Computed values

- Ti4TaMo (space group No. 12): r2SCAN incompressibility 141 GPa
- KAsS2 (space group No. 1), NSP calculation: r2SCAN computed band-gap energy 2.06 eV
- cubic K2Sn2O3: derived from HSE06, and from the study of doping limits (r2SCAN+rVV10, against HSE06's band edges) width of the Fermi-level window between the doping limits 2.82 eV
- Zn2GeS4 (space group No. 121): r2SCAN lowest E_f (antisite pair) 1.62 eV
- GeAs2Se4 (space group No. 166): r2SCAN+rVV10 mass density 5.63 g cm⁻³, decomposition energy (negative if stable) 73 meV per atom, atomization energy per atom 3.12 eV/atom
- Ga11O15N (space group No. 1): HSE06 computed band gap with SOC 3.49 eV
- WC-type zirconium monosulfide(10-11) surface (space group No. 187): r2SCAN+rVV10 surface energy 1.88 J m⁻²
- AgSn3Te4 (space group R-3m): r2SCAN+rVV10 average volume per atom 29.3 Å³/atom
- AgZnGaSe3 (space group No. 122): HSE06 ΔEf -0.66 eV/atom
- AgAlTeS (space group No. 9): derived from HSE06, and from the study of doping limits (r2SCAN, against HSE06's band edges) width of the Fermi-level window between the doping limits 1.27 eV
- lanthanum cerate (space group No. 227): the study of doping limits (r2SCAN, against HSE06's band edges) n-type dopability limit below the conduction-band minimum (CBM) 1.34 eV, p-type Fermi level limit above Ev 1.22 eV, min(n-type doping limit below CBM, p-type doping limit above VBM) 1.22 eV
- SrGaGe(10-14) surface (space group No. 194): RPBE (remark: relaxed again to a volume 9% larger than its try's) RPBE adsorption energy of H -0.13 eV